Crystal  Theory  Remark  Result
hexagonal CdS (10-10) on hexagonal MnTe (10-10)  r2SCAN+rVV10  -  separation work 0.704 J m⁻²; shortest interatomic distance across the interface 2.50 Å; interface dipole (ID) -0.287 eV
Fm-3m CaF2(111) on I41/a SrAu2O4(110)  r2SCAN+rVV10  -  separation work 0.919 J m⁻²; shortest interatomic distance across the interface 2.03 Å; interface dipole (ID) -0.604 eV
Fm-3m Ar(111) on P-43m Cu3TaS4(110), fit 2  r2SCAN+rVV10  -  separation work 0.149 J m⁻²; shortest interatomic distance across the interface 3.29 Å; interface dipole (ID) -0.265 eV
tetragonal ZnSnAs2 (100) on orthorhombic As2O5 (100)  r2SCAN+rVV10  -  separation work 1.41 J m⁻²; shortest interatomic distance across the interface 1.72 Å; interface dipole (ID) -1.25 eV
cubic NaCl (100) on cubic Cu3TaSe4 (110), lattice match 3  r2SCAN+rVV10  -  separation work 0.382 J m⁻²; shortest interatomic distance across the interface 2.27 Å; interface dipole (ID) -1.29 eV
Ru (0001)/HfGeO4 (001)  r2SCAN+rVV10  this method failed a lab check: a work of adhesion's change between two substrates  ideal work of separation (W_sep) 1.70 J m⁻²; effective work of adhesion min(W_sep, 2γ_metal) 1.70 J m⁻²; contact angle 118 °
face-centered cubic Al (111) on HfO2 (011) (Pbca)  r2SCAN+rVV10  this method failed a lab check: work of separation  separation work 1.16 J m⁻²
face-centered cubic Pd (100) on B1 NdTe (100)  r2SCAN+rVV10  -  separation work 2.86 J m⁻²; shortest interatomic distance across the interface 2.53 Å; contact potential Vc 2.09 eV
hexagonal Na3Sb (0001) on rhombohedral RbLaO2 (10-14)  r2SCAN+rVV10  -  separation work 0.497 J m⁻²; shortest interatomic distance across the interface 2.23 Å; interface dipole (ID) 0.743 eV
cubic BaF2 (110) on β-SiB3 (100), lattice match 2  r2SCAN+rVV10  -  separation work 1.26 J m⁻²; shortest interatomic distance across the interface 1.45 Å; interface dipole (ID) -3.49 eV
hexagonal AgCoO2 (0001) on hexagonal WS2 (0001)  r2SCAN+rVV10  -  separation work 1.11 J m⁻²; shortest interatomic distance across the interface 2.30 Å; interface dipole (ID) -0.257 eV
cubic LiCl (100) on trigonal CaMg2As2 (0001)  r2SCAN+rVV10  -  separation work 0.487 J m⁻²; shortest interatomic distance across the interface 2.56 Å; interface dipole (ID) -0.253 eV
hexagonal Ti (0001) on hexagonal MoSe2 (0001), lattice match 2  r2SCAN+rVV10  this method failed a lab check: work of separation  separation work 1.69 J m⁻²
cubic Ar (100) on orthorhombic Cd2GeAs4 (001)  r2SCAN+rVV10  -  separation work 0.111 J m⁻²; shortest interatomic distance across the interface 3.81 Å; interface dipole (ID) -0.223 eV
Fm-3m BaF2(111) on P21/c LaVO4(001)  r2SCAN+rVV10  -  separation work 0.825 J m⁻²; shortest interatomic distance across the interface 2.26 Å; interface dipole (ID) -0.410 eV
TiO2 (101) (I41/amd) on cubic GaN (110)  r2SCAN+rVV10  -  separation work 0.827 J m⁻²; shortest interatomic distance across the interface 1.92 Å; interface dipole (ID) 0.105 eV